With PBE+U, we obtain for Rb5Fe2NiO6 [#122] a cell parameter a of 8.723 Å and a cell length c of 15.02 Å.

Calculations on ScGeSbTe4 [#160] (-2% biaxial strain parallel to (0001)) with r2SCAN+rVV10 yield a cell parameter a of 4.088 Å, a cell length c of 42.82 Å, a mass per unit volume of 6.026 g/cm3, an average nearest-neighbor distance of 2.875 Å, a minimum first-shell distance around Sb of 2.927 Å and a longest Sb–X distance (X = first-shell neighbor) of 3.236 Å.

Calculations on MgSnCd2Se4 [#12] (pressure: 12 GPa) with PBE yield a cell parameter a of 12.79 Å, a length of lattice vector b of 3.892 Å, a cell length c of 6.759 Å, a mass per unit volume of 6.864 g/cm3 and an average nearest-neighbor distance of 2.706 Å.

With PBE, we obtain for ordered In0.6Al0.4N [#160] a cell parameter a of 3.378 Å, a cell length c of 41.91 Å, a mass per unit volume of 5.634 g/cm3 and an average nearest-neighbor distance of 2.006 Å.

Calculations on alpha-silicon nitride (+1.6% biaxial strain parallel to (0001)) with LDA yield a cell parameter a of 7.862 Å, a cell length c of 5.558 Å, a mass per unit volume of 3.132 g/cm3, an average nearest-neighbor distance of 1.734 Å, a minimum first-shell distance around Si of 1.726 Å and a longest Si–X distance (X = first-shell neighbor) of 1.754 Å. Experimentally, unstrained Si3N4 (α, P31c) has a = 7.759, c = 5.613 Å and a density of 3.2 g/cm³ (300 K).

With PBE, we obtain for ordered Sn0.5Si0.5O2 [#65] (+2% biaxial strain parallel to (010)) a cell parameter a of 6.456 Å, a length of lattice vector b of 6.476 Å, a cell length c of 3.037 Å, a mass per unit volume of 5.514 g/cm3, an average nearest-neighbor distance of 1.890 Å and a minimum first-shell distance around Si of 1.822 Å.

With PBEsol, we obtain for ordered In0.25Ga0.25Sc0.5N [#156] (P3m1 chemical order, 20% hetero-pairs) a cell parameter a of 3.436 Å, a cell length c of 10.74 Å, a mass per unit volume of 4.997 g/cm3 and an average nearest-neighbor distance of 2.042 Å.

With PBEsol, we obtain for ordered Zr0.5Ti0.5Ge0.5Si0.5Se4 [#119] (pressure: 10 GPa) a cell parameter a of 8.225 Å, a cell length c of 7.922 Å, a mass per unit volume of 5.401 g/cm3, an average nearest-neighbor distance of 2.300 Å and an average Se-site bond length (first coordination sphere) of 2.245 Å.

Calculations on TaReSe4 [P-3m1] (at 6 GPa) with rev-vdW-DF2 yield a cell parameter a of 3.322 Å, a cell length c of 24.09 Å, a mass per unit volume of 9.853 g/cm3, an average nearest-neighbor distance of 2.543 Å and an average distance from the Se site to its 3 nearest neighbors of 2.544 Å.

Calculations on W2AlN3 [#71] (pressure: 8 GPa) with PBEsol yield a cell parameter a of 2.808 Å, a length of lattice vector b of 4.126 Å, a cell length c of 9.553 Å, a mass per unit volume of 13.11 g/cm3, an average nearest-neighbor distance of 2.014 Å and a minimum first-shell distance around W of 2.105 Å.

With PBE+D3(BJ), we obtain for Ti2VSnSe8 [#164] a cell parameter a of 3.566 Å, a cell length c of 23.43 Å, a mass per unit volume of 5.772 g/cm3, an average nearest-neighbor distance of 2.576 Å, a minimum first-shell distance around Se of 2.524 Å and a longest Se–X distance (X = first-shell neighbor) of 2.662 Å.

Calculations on AgCuAl2 [P2/m] (+1.2% biaxial strain in the (001) plane) with PBE yield a cell parameter a of 4.686 Å, a length of lattice vector b of 2.934 Å, a cell length c of 4.883 Å, a mass per unit volume of 6.017 g/cm3, an average nearest-neighbor distance of 2.673 Å and a minimum first-shell distance around Cu of 2.673 Å.